Computed values

* (100)-oriented NiAlGe surface in F-43m, no spin: DFT (r2SCAN) surface energy 1.84 J/m2
* Rb4K4Hg3CdTe4 in P4mm: r²SCAN+rVV10 volume 36.5 Å³/atom
* Hf3GeO8 in I-42m, Li interstitial (Li_i): r²SCAN, against HSE06's band edges defect's donor level, below the conduction-band bottom 1.37 eV, defect's acceptor level, above the valence-band top 5.01 eV, defect's deepest level, from the nearer band edge 1.37 eV
* Sr3Mg5Se8 in R-3m: r²SCAN+rVV10 binding energy of a hydrogen-like donor 40.8 meV, orbital radius of a hydrogen-like donor 11.6 Å, static permittivity that screens a point charge 15.0
* KScSeS in R3m: hybrid DFT (HSE06) theoretical band gap 2.41 eV
* CaAl2Si2 in P-3m1: DFT (r2SCAN) shear modulus 46 GPa, Young's modulus 113 GPa
* Li2Mo2O7 in P-1: r²SCAN+U+rVV10 shear modulus 32 GPa, Young's modulus 79 GPa
* Nd2Te3O12 in C2/c: DFT (r2SCAN) energy of a vacancy of O in a face 0.49 eV
* Cu15O14(O2) in P-1, (001) face: r²SCAN+U+rVV10 work function 6.61 eV
* Mo8Si15Sb in P4mm, dilute Sb solute: DFT (r2SCAN) heat of solution of the dopant 1.76 eV, heat of solution of the dopant at saturation 1.76 eV, change of volume by one atom of the dopant 9.4 Å³
* CuO in P-1: r²SCAN+U+rVV10 magnetic moment 0.00 μB/atom
* TiVSb4 in P2/m: DFT (r2SCAN) (remark: the magnetic order is undecided) largest atomic moment 2.41 μB, magnetisation 0.31 T, size of the spin polarisation at Fermi level 28 %, lead of parallel spins over the best other order -3 meV per magnetic atom
* (100)-oriented Na2GeSe3 surface in Cmc21: r²SCAN+rVV10 surface energy 0.25 J/m2
* (101)-oriented anatase TiO2 surface in I41/amd, on: cation: r²SCAN+U adsorption energy of H2O on a metal or metalloid ion -0.87 eV, adsorption energy of NH3 on a metal or metalloid ion -1.09 eV, adsorption energy of H2O on a metal or metalloid ion less that of NH3 0.22 eV
* CsHfReN4 in R-3m: hybrid DFT (HSE06) theoretical band gap 2.82 eV
* Cu2SiTe3 in Cc: r²SCAN+rVV10 formation energy -0.09 eV/atom
* BaSiF6 in R-3m: r²SCAN+rVV10 shear modulus 31 GPa, Young's modulus 81 GPa
* TiW3 in Fm-3m: DFT-PBEsol density 16.05 g/cm³, energy above competing phases 24 meV/atom, states at Fermi level 0.79 per eV per atom
* (80-1)-oriented Cu4Mg4NiO9 surface in C2/m, slab: large: the study of adsorption in HSE06 (starting from r²SCAN's structures) adsorption energy of OH by HSE06 2.03 eV
* Hf5In2B8 in C2/m: DFT (r2SCAN) elongation of the equilibrium shape 1.01, flatness of the equilibrium shape 7.97, share of the equilibrium shape on its main form of face 81 %, mean surface energy of the equilibrium shape 0.71 J/m², sphericity of the equilibrium shape 0.49
* Zr2O in P-31m: DFT (r2SCAN) bulk modulus 170 GPa
* Ca7La16BeSn8O48 in P1: hybrid DFT (HSE06) volume 14.2 Å³/atom
* K16O7(O2) in I4/mmm: DFT (r2SCAN) density 2.38 g/cm³, cohesive energy 2.70 eV/atom
* CuBS2 in Pna21: DFT (r2SCAN) electronic permittivity by r2SCAN 7.70